DFT results

crystal & symmetry & system & theory & result \\
\hline
ZrSi2N4 & P2_1/m, no. 11 & - & HSE06@PBE & theoretical VBM–CBM gap 3.26 eV \\
TiTaRuCo5 & Pmm2, no. 25 & biaxially strained by +1% in the (100) plane & DFT (PBEsol) & cell volume per atom 11.8 A^3/atom \\
ZnCuIn4O8 & F-43m & - & PBE+D3(BJ) & magnetic moment 0.07 μ_B/atom \\
SiCO4 & P2, no. 3 & biaxially strained by +1.5% in the (001) plane & DFT (PBEsol) & a 5.025 Å; unit-cell parameter b 4.443 Å; lattice constant c 7.869 Å; density ρ 2.952 g/cm3; mean nearest-neighbor separation 1.444 Å; minimum first-shell coordination distance d_min of Si 1.609 Å \\
Cu2CdZnO4 & P4/mmm & - & AM05 & lowest zone-centre optic mode frequency (negative when imaginary) 91.91 cm⁻¹ \\
MoSeTe & P-6m2, no. 187 & biaxially strained by -3% in the (0001) plane & r²SCAN+D3(BJ) & perpendicular strain ε_⊥ along the (0001) normal 1.421 % \\
ordered Mg0.5Zn0.5O & P3m1, no. 156 & biaxially strained by -1.5% in the (0001) plane & mBJ & m_h* (harmonic average over directions) 1.469 m₀ \\
ordered AlP0.5As0.5 & P2_13, no. 198 & - & DFT (PBE) & formation energy -0.39 eV per atom \\
AgSn3 & Cmmm, no. 65 & - & DFT (r2SCAN) & theoretical VBM–CBM gap 0.00 eV \\
Cd2AsI & P3m1 & - & PET-OMat-S (machine-learned potential) & formation energy -0.24 eV per atom \\
TiReSe4 & P-6m2 & - & LAK & mean density of states in a window of roughly ±0.2 eV centred on E_F 0.391 states/eV per atom; spin polarization around the Fermi energy 81.44 %; maximum local spin moment 1.021 μ_B \\
BaTaO3 & P6_3/mmc, no. 194 & - & DFT (PBEsol) & formation energy -2.88 eV per atom \\